Calculated properties

crystal & case & theory & remark & IR intensity per cell with the field normal to the surface [km/mol] \\
\hline
a-SiO$_2$ (4.1 OH/nm²) & band of the bend of OH bonded to Si (mixed with the motion of the slab's own bonds; the 3rd highest in wavenumber of 3 such; one mode per cell) at the reacting site before the step O-H* + O-MoOCl3* → (O)2MoOCl2* + HCl (earlier: MoOCl4 binds at O-H and loses Cl as HCl), slab model with a cell area of 1.5 nm² & PBEsol & not checked against measurements; one small patch, and a learned potential made the glass & 0.7 \\